Calculated properties

HfZrO4 (hafnium zirconium oxide) in P21, (0 0 1) surface plane, 15.7 Å slab
functional: DFT-PBE
remark: doubtful: it includes the strain energy of another functional's geometry
surface energy: 2.5 J/m^2

CoCu3Sn4 intermetallic in P-3m1, (10-10) surface plane, 7.0 Å slab
functional: DFT-PBEsol
surface energy: 1.1 J/m^2

(0 0 1) rutile SnO2 surface in P42/mnm, 4.8 Å slab
functional: rigid-ion Morse (force field)
surface energy: 2.7 J/m^2

LaIrSi3 in I4mm, (100) surface, 6.4 Å film
functional: PET-OMat-S (machine-learned potential)
surface energy: 1.2 J/m^2

WN in P63mc, (10-10) surface, 7.6 Å film
functional: rev-vdW-DF2
surface energy: 1.7 J/m^2

(1 0 0) Al2NP surface in P-4m2, 12.4 Å slab
functional: MACE-MPA-0 (machine-learned potential)
surface energy: 0.9 J/m^2

YGaPb intermetallic in P-62m, (10-10) surface plane, 13.3 Å slab
functional: DFT (LDA)
remark: doubtful: it includes the strain energy of another functional's geometry
surface energy: 1.0 J/m^2

RhCo intermetallic in P-6m2, (11-20) surface plane, 8.0 Å slab
functional: revPBE
remark: doubtful: it includes the strain energy of another functional's geometry
surface energy: 2.3 J/m^2

CdZn4Se5 (cadmium zinc selenide) in I-4m2, (1 0 0) surface plane, 4.0 Å slab
functional: DFT-PBE
remark: doubtful: it includes the strain energy of another functional's geometry
surface energy: 0.3 J/m^2

TiVGe2 (titanium vanadium germanide) in Imm2, (1 0 0) surface plane, 4.8 Å slab
functional: PET-MAD-S 1.6 (machine-learned potential)
surface energy: 1.7 J/m^2

(1 0 0) Ga3AsSb2 surface in I-4m2, 4.2 Å slab
functional: DFT-r2SCAN
surface energy: 0.5 J/m^2

InGaAs2 (indium gallium arsenide) in Pmn21, (1 0 0) surface plane, 4.1 Å slab
functional: DFT-r2SCAN
surface energy: 0.5 J/m^2

(0001) hexagonal Gd2O3 surface, 17.3 Å slab
functional: rigid-ion Morse (force field)
surface energy: 0.6 J/m^2

(0 0 1) B20 RhGe surface, 7.3 Å slab
functional: DFT-PBE
remark: doubtful: it includes the strain energy of another functional's geometry
surface energy: 1.0 J/m^2

(0001) alpha-quartz GeO2 surface in P3121, 9.5 Å slab
functional: DFT-PBE
remark: doubtful: it includes the strain energy of another functional's geometry
surface energy: 0.7 J/m^2

Ru3Ga intermetallic in I4/mmm, (1 0 0) surface plane, 7.4 Å slab
functional: DFT-r2SCAN
surface energy: 2.5 J/m^2

gamma-MoC in P-6m2, (11-20) surface, 5.8 Å film
functional: PET-OMAD-S (machine-learned potential)
surface energy: 3.6 J/m^2

TaWN2 (tantalum tungsten nitride) in P-6m2, (11-20) surface plane, 7.2 Å slab
functional: DFT-r2SCAN
surface energy: 2.3 J/m^2

(11-20) InTi2C MAX phase surface, 4.7 Å slab
functional: DFT-PBEsol
surface energy: 2.4 J/m^2

R-Nb2O5 in C2/m, (110) surface, 7.3 Å film
functional: DFT-r2SCAN
surface energy: 0.7 J/m^2

(1 1 0) CuAu I surface, 10.1 Å slab
functional: PET-OMAD-S (machine-learned potential)
surface energy: 1.4 J/m^2

NaBiF4 in R-3m, (11-20) surface, 6.0 Å film
functional: DFT-r2SCAN
surface energy: 0.4 J/m^2

RuIr in P-6m2, (11-20) surface, 6.8 Å film
functional: PET-MAD-S 1.6 (machine-learned potential)
surface energy: 3.3 J/m^2

Co2ZrSi2 (cobalt zirconium silicide) in I4/mmm, (1 0 0) surface plane, 3.7 Å slab
functional: DFT-PBEsol
surface energy: 2.7 J/m^2